Simulation summary

When a pair made of a nitrogen vacancy and zinc substituting for aluminum (V_N–Zn_Al) in AlN (charge -1, spin 1/2, about Cs symmetry) is calculated with DD-PBE0 on HSE06 geometries, the total net spin on aluminum atoms is 0.63 electrons, the total net spin on nitrogen atoms is 0.29 electrons and the total net spin on zinc atoms is 0.08 electrons.
When a pair made of hafnium substituting for aluminum and germanium substituting for aluminum (Hf_Al–Ge_Al) in α-Al2O3 (charge +1, spin 1/2, about C3 symmetry) is calculated with DFT-HSE06 (remark: this charge is never the stable one), the total net spin on aluminum atoms is 0.02 electrons, the total net spin on germanium atoms is 0.40 electrons, the total net spin on hafnium atoms is 0.02 electrons and the total net spin on oxygen atoms is 0.56 electrons.